DFT results

Compound	Case	Functional	Remark	Isotropic ¹³⁷Ba hyperfine coupling a [MHz]	Anisotropic ¹³⁷Ba hyperfine parameter b (A∥ = a + 2b) [MHz]
monoclinic HfO$_{2}$	complex formed by Ta replacing Hf and Ba replacing Hf, charge -2, spin 1/2, about C1 symmetry, nucleus: Ba with 7 O at 2.36 to 2.59 Å, part of the defect, 3.35 Å from the atom with the most spin	HSE06	the isotropic part lacks core polarization	-2.70	0.42